formula & symmetry & system & functional & remark & result \\
\hline
pristine α-Al$_{2}$O$_{3}$(0001) & - & surface Al atom (bonded to 3 O, and to C and Zn of the adsorbate; 0.3 Å above the adsorbate-free surface's top heavy atom) beside intact adsorbed ZnEt2, adsorbed at a surface density of 0.73 × 10¹⁴ per cm² & PBEsol ΔSCF on r²SCAN+rVV10 geometries & its lab check passed, but had no case like this; at best metastable, as a reacted form is lower & core-level Al 2p3/2 binding-energy shift (relative to the substrate's own line) 0.21 eV \\
a-InGaO (In:Ga = 1:2) & - & O atom (neighbours Ga at 1.94 Å (which has 5 O), Ga at 2.10 Å (6 O), In at 2.25 Å (5 O), In at 2.28 Å (3 O); 2.38 Å from the defect) at an O vacancy holding one H (charge 0; as H on metal; the missing O was bonded to 2 In and 1 Ga; nearest metals Ga at 1.8 Å, In at 2.2 Å, In at 2.3 Å, Ga at 3.0 Å and Ga at 3.4 Å) & HSE06 on r²SCAN geometries & not checked against measurements; a learned potential made the glass; this form is never the stable one in HSE06 & isotropic ¹⁷O hyperfine coupling -26.0 MHz; principal ¹⁷O hyperfine value (smallest in size) -17.2 MHz; principal ¹⁷O hyperfine value (middle in size) -17.6 MHz; principal ¹⁷O hyperfine value (largest in size) -43.3 MHz \\
+2 charged peroxide defect (self-trapped holes) in melt-quenched amorphous InGaZnO$_{4}$ (270 K/ps) & - & mean value for sites at the upper edge of the valence band & r²SCAN & a learned potential made the glass; not checked against measurements, and a related check on crystals missed & transition level below conduction band (+2/0) 1.57 eV; transition level above valence band (+2/0) -0.21 eV \\
clean (100) surface of silicon with p(2×2) ordering of buckled dimers & - & C atom (bonded to 3 H and Pt; C-Pt 2.10 Å) of intact adsorbed Pt(MeCp)Me3, adsorbed at a surface density of 0.85 × 10¹⁴ per cm² & PBEsol ΔSCF on r²SCAN+rVV10 geometries & not checked against measurements; partly dissociated, with a bond stretched by over 18%; at best metastable, as a reacted form is lower; a charge-transfer final state, so the main line may lie higher & core-level C 1s binding-energy shift (relative to C bonded to 3 H and Pt in gaseous Pt(MeCp)Me3) -1.10 eV \\
bare Ru(0001) & - & band of the antisymmetric Ru-S stretch of S bonded to C and three Ru (one mode per cell) at the reacting site after the step EtSH → SEt* + H* (EtSH dissociates at a bond to H), 1.0 nm² cell & PBEsol & the product may have lower forms & mean length of the stretching bonds 2.282 Å \\
β-Si3N4 & P63/m & Fe on Si's site, charge +1, spin 5/2, about Cs symmetry, nucleus: N with 2 Si at 1.76 Å and 1 Fe at 2.00 Å, 2.0 Å from the atom with the most spin & PBEsol on HSE06 geometries & a state with opposed spins is lower; not HSE06's ground state; not a gapped ground state in this method & isotropic ¹⁴N hyperfine coupling a 5.50 MHz; axial ¹⁴N hyperfine coupling b (A∥ = a + 2b) 3.38 MHz; quadrupole coupling eQVzz/h of ¹⁴N 0.10 MHz; net spin on the atom (in its Voronoi cell) 0.434 electrons \\
perovskite SrTiO3 with 1 Mg for Ti and 2 Nb for Ti in 4 formula units & - & lowest arrangement found, stress-free, space group P1 & r²SCAN+rVV10 & not checked against measurements & share of O in the valence band edge 0.97; share of Ti in the conduction band edge 0.53; share of Nb in the conduction band edge 0.36; share of O in the conduction band edge 0.09 \\
hydrogenated a-SiCN containing 39 atom % H (Si$_{36}$N$_{22}$C$_{28}$H$_{54}$ supercell) & - & reaction Si-N + HCl → Si-Cl + H-N of one molecule with one Si-N bond, attack at Si bearing 1 N and 3 C, one 1.77 Å bond chosen as representative, leaving N attached to 3 Si with its other bonds 113° and 119° from it & transition-state theory on r²SCAN+rVV10 & not checked against measurements; the glass is a bond-switching model; may be several orders of magnitude too high; the highest of 2 saddles; rough, as the saddle's unstable mode wasn't resolved; no tunnelling or back reaction & log10 of the rate constant in s⁻¹ (once the molecule is beside the bond, 25 °C) -15.6; log10 of the rate per bond in s⁻¹ (in equilibrium with the gas at 1 bar, 25 °C) -15.9 \\